When intermetallic Mg2Pt5(130) in No. 72 is calculated with PET-MAD, the MLIP molecular adsorption energy of H2O (MLIP-relaxed structures) is -1.01 eV.